{"compound": "V_O with 2 added F near the a-HfO₂/a-In₃GaZn₂O₈ interface", "system": "within non-crystalline HfO₂, 0.0 Å from interface no. 2", "method": "HSE06", "remark": "one site in one model; includes a wider rearrangement of the stack; a lower structure may be missing; not checked against measurements", "binding energy (positive if bound) relative to 2 separate atoms of interstitial F 5.7 Å into the amorphous HfO2 (Fermi level at the VBM of amorphous In3GaZn2O8) [eV]": -2.21, "binding energy (positive if bound) relative to 2 separate atoms of interstitial F 5.7 Å into the amorphous HfO2 (Fermi level at mid-gap of amorphous In3GaZn2O8) [eV]": 1.04, "binding energy (positive if bound) relative to 2 separate atoms of interstitial F 5.7 Å into the amorphous HfO2 (Fermi level at the CBM of amorphous In3GaZn2O8) [eV]": 1.21}